Calculated properties

Compound & System & Theory & Remark & C11 [GPa] & C12 [GPa] & C13 [GPa] & C33 [GPa] & C44 [GPa] \\
\hline
wurtzite AlN with 6.25% Mg and 2.08% W on the cation sublattice & σ = 0, monodomain, single SQS configuration, Al44Mg3WN48 & r2SCAN & not checked against measurements & 381 & 135 & 106 & 336 & 116 \\
wurtzite polymorph of ZnO & (0001) film, equibiaxial in-plane strain -1%, uniformly polarized single domain & LDA & not checked against measurements & 222 & 143 & 130 & 261 & 36 \\